Calculated properties

r²SCAN predicts that the (100) surface of Cu2SiTe3 (space group Imm2) (8.4 Å film) has a work function of 4.92 eV. r²SCAN predicts that the (010) surface of La3Pt2NiZnSn2 (space group Amm2) (12.9 Å film) has a work function of 2.60 eV. GGA-PBEsol predicts that the (110) surface of Ta4MoVC6 (space group C2/m) (8.8 Å film) has a work function of 3.86 eV. r²SCAN-L gives AlCuZr(112̄0) surface (space group P6̄m2) (8.4 Å film) a work function of 4.19 eV. HSE gives Sn₂AgNi₃Sb(010) surface (space group Cm) (6.2 Å film) a work function of 4.39 eV. HSE gives a (110) film of LaY4Au5 (about 10 Å thick, with Cu for the outermost Au) a work function of 3.05 eV. GGA-PBEsol gives YGe(100) surface (space group Pnma) (15.8 Å film) a work function of 2.45 eV. rev-vdW-DF2 predicts that Ta₃GeSi₅(001) surface (space group C2) (6.6 Å film) has a work function of 4.60 eV. HSE predicts that Ni₄Pt(110) surface (space group I4/m) (4.0 Å film) (remark: doubtful) has a work function of 4.17 eV. r²SCAN gives a (11-20) film of Mo2C (about 10 Å thick) a work function of 4.02 eV. r²SCAN+SOC predicts that the (100) surface of Rh3In (space group I4/mmm) (5.9 Å film) has a work function of 4.80 eV. GGA-PBEsol gives CaO₄(110) surface (space group P2/m) (9.1 Å film) a work function of 5.09 eV. r²SCAN predicts that AlIrRuZr(110) surface (space group F4̄3m) (6.6 Å film) has a work function of 4.35 eV. HISS predicts that a film with its surfaces parallel to the (010) planes of InBi₂SbTe₆ (about 10 Å thick (on the ordered crystal's own axes), with Ga for the outermost Sb) has a work function of 4.39 eV. r²SCAN gives Ag₆La₅Sr(100) surface (space group Cmmm) (8.0 Å film) a work function of 2.88 eV. r²SCAN predicts that a film with its surfaces parallel to the (001) planes of Sn₂Sr₅ (about 8 Å thick, with In for the outermost Sn) has a work function of 2.92 eV. r²SCAN predicts that the (010) surface of Sc2FeSi2 (space group C2/m) (5.9 Å film) has a work function of 4.06 eV. rVV10 gives SnIn(112̄0) surface (space group P6̄m2) (19.4 Å film) (remark: doubtful: the cells may differ in a second way, such as a distortion that only some of them made, so their differences needn't come from the stated change) a work function of 4.12 eV. r²SCAN+rVV10 gives the (10-10) surface of CuSe2 (space group P63/mmc) (9.8 Å film) a work function of 5.24 eV. vdW-DF-C09 predicts that Zn₈Hf(100) surface (space group I4/mmm) (8.3 Å film) has a work function of 4.00 eV. GGA-PBEsol predicts that ScSmGe(100) surface (space group I4/mmm) (8.6 Å film) has a work function of 2.95 eV. HSE predicts that RhLaP(110) surface (space group I4₁md) (5.8 Å film) has a work function of 3.31 eV. GGA-PBEsol gives Ta₃Sc₂C₄(001) surface (space group C2/m) (20.6 Å film) a work function of 2.65 eV. r²SCAN+SOC gives the (11-20) surface of MgPt2Ga (space group P63/mmc) (10.6 Å film) a work function of 4.66 eV.